HSE gives Ge2Sn3SiC6 (space group No. 1) (remark: doubtful: it includes the strain energy of another functional's geometry) an enthalpy of mixing ΔH_mix from the Cm end members GeSi2C3 and GeSn2C3 of 93.25 meV/atom. GGA-PBEsol gives Ge2SnSi3C6 (space group P1) (remark: doubtful: the cell and its end members may not have kept one structure) an enthalpy of mixing ΔH_mix from the Cm end members GeSi2C3 and GeSn2C3 of 61.31 meV/atom.